optB86b-vdW on r2SCAN geometries gives substitutional Si on the Os site in Os-Al compound OsAl in Pm-3m (rich limits set by the pure elements or spontaneous vacancies, ignoring other compounds) (remark: not checked against measurements) a dissolution energy of Si from bulk Si (Os-rich) of 0.72 eV and a dissolution energy of Si from bulk Si (Al-rich) of -0.02 eV. optB86b-vdW on r2SCAN geometries predicts that substitutional Os on the Al site in TiAlN₂ (titanium aluminum nitride) in I4₁/amd (an ordered alloy) (remark: not checked against measurements) has a heat of solution of osmium (references: bulk Os and bulk Al) of 3.88 eV. PBEsol on rescaled r2SCAN geometries predicts that the V_Co–I complex in CoSi (cobalt silicide) in P2₁3 (I next to 6 Co and 7 Si, one Si atom moved from its own site to a site of Co, including the vacancy's formation, I taken from I2 gas, removed Co referred to the pure element) (remark: not checked against measurements) has a dissolution energy neglecting zero-point vibrations of 9.02 eV and a ΔE_sol (with r2SCAN ZPE correction) of 9.06 eV. DFT-r2SCAN predicts that substitutional Ir in Mo in Im-3m (remark: not checked against measurements) has a heat of solution of Ir from bulk iridium of 0.33 eV.